First-principles data

## Cu2O(100) with 5.6 bridging OH per nm² (a model of copper's native oxide), MoCl5 adsorbed on a full inhibitor layer of aniline (bound by aniline + OH* → C6H6N* + H2O; 4.2 per nm²), 1.43 nm² cell
HSE06-D3(BJ)//r2SCAN+rVV10 results
remark: not checked against measurements; its electronic state is in doubt; the adsorbed precursor is ionized, so this holds only at about one per cell
molecular adsorption energy (negative if bound): -0.80 eV

## polar orthorhombic (Pca21) HfO2 with Sc on 6.25% of the cation sites and compensating vacancies on 1.56% of the O sites, stress-free, one quasi-random Hf30Sc2O63 cell
r2SCAN+rVV10 results
Z*(Sc), mean: 3.90 e
Z*(Hf), mean: 5.17 e
Z*(O), mean: -2.59 e

## gaseous VCl3(OEt), name: trichloro(ethoxo)vanadium
ωB97X-D3(BJ) results
zero-point energy correction: 2.049 eV

## amorphous SiO2 with 4.1×10¹⁴ OH/cm², reaction [CH3O3S]* + HfCp(NMe2)3 → NMe2* + [CH3O3S]Hf(C5H5)(NMe2)2 (HfCp(NMe2)3 = (cyclopentadienyl)tris(dimethylamido)hafnium) at a full inhibitor layer of methanesulfonic acid (bound by MeSO3H + OH* → CH3SO3* + H2O; 3.4 per nm²), less one molecule per cell,, cell footprint 1.45 nm²
HSE06-D3(BJ)//r2SCAN+rVV10 results
remark: not checked against measurements; one patch of a glass that a learned potential made; the slab has a lower form
apparent barrier (transition state vs. separated reactants): -0.03 eV
barrier height measured from the adsorbed state: 0.84 eV
energy change of reaction from isolated reactants to adsorbed products: -1.40 eV
ΔEr for non-interacting reactants going to non-interacting products: -0.66 eV